Calculated properties

Task: estimate the PBEsol + spin-orbit coupling + Landauer transport result for the fcc Ir Σ5(001) twist GB with S solute (dopant on Ir site, 2.71 dopant atoms/nm²) (remark: the same calculation in r2SCAN missed its lab check on pure metals' clean boundaries; the solute changed the boundary's structure; may not be converged).
Answer: excess specific resistance relative to the clean boundary 0.181 fΩ m², specific resistance (resistance × area) 0.793 fΩ m², electron reflection coefficient R (mean) 60.4 % and Landauer conductance divided by cross-sectional area 0.7617 ×10¹⁵ S/m²